DFT results

| formula | space group | functional | result |
|---|---|---|---|
| C₁₀H₉Cl₂NO₃ | P1̄, triclinic | r²SCAN+SOC | r2SCAN gap with SOC 2.30 eV |
| Ba₂RuPdGa₆ intermetallic | R3̄m, rhombohedral | r²SCAN | interband contribution to ε_2 at 0.5 eV 61; interband contribution to ε_2 at 0.75 eV 49; interband contribution to ε_2 at 1 eV 28; interband contribution to ε_2 at 1.25 eV 25; interband contribution to ε_2 at 1.5 eV 22; interband contribution to ε_2 at 2 eV 16 |